Crystal	Theory	Remark	Result
P63/mmc MnSb(10-11) on I4/mmm MoSi2(101)	r2SCAN+rVV10	-	work of separation 2.20 J/m²; shortest distance across 2.44 Å; contact potential -1.65 eV
Ta₂Si(101) on LaTe(100), coincidence cell 2	r2SCAN+rVV10	-	work of separation 1.70 J/m²; shortest distance across 2.82 Å; contact potential 1.21 eV
Mg₃Nb₆O₁₁(11-20) on CuGaS₂(110)	r2SCAN+rVV10	-	work of separation 1.12 J/m²; shortest distance across 1.88 Å; interface dipole -1.80 eV
Cu(001)–fluorite-type PbF₂(111) interface	r2SCAN+rVV10	this method failed a lab check: a work of adhesion's change between two substrates	work of separation 0.700 J/m²; work of adhesion (at most twice the metal's surface energy) 0.696 J/m²; contact angle 131 degrees
Pd(111) on Ti₅Si₃(0001)	r2SCAN+rVV10	-	work of separation 5.04 J/m²; shortest distance across 2.40 Å; contact potential 2.02 eV
TiAl(101) on Ag₂SiS₃(001)	r2SCAN+rVV10	this method failed a lab check: work of separation	work of separation 1.49 J/m²
K₂HgO₂(001) on SrO(100)	r2SCAN+rVV10	-	work of separation 0.262 J/m²; shortest distance across 2.89 Å; interface dipole -0.551 eV
LiAlSi(100) on BaSnO₃(100), coincidence cell 2	r2SCAN+rVV10	-	work of separation 3.14 J/m²; shortest distance across 1.62 Å; interface dipole 1.25 eV